## In4Ga3AlP8 (Cm), neutral vacancy on the P sublattice (next to 1 Al and 3 In), 32 atoms per supercell
HSE06 results
remark: doubtful
calculated widest gap near the Fermi level: 0.718 eV
net spin moment of the cell: 0.000 μB
largest spin moment on one atom: 0.000 μB

## Ba2PtCuZn6 (R-3m), substitutional Cd impurity at the Zn site, 1 of 18 replaced
PBEsol results
substitution energy: 0.12 eV

## BaLaNiRuO6 (I-4), (100) surface, 5.5 Å film
r2SCAN+rVV10 results
remark: doubtful: the run may have ended in a false, metastable or unconverged electronic or spin state
largest spin moment on one atom: 1.493 μB

## SrBiVO5 (P-1), substitutional F impurity at the O site (site 3 of 5), 1 of 20 replaced
r2SCAN results
substitution energy: -0.20 eV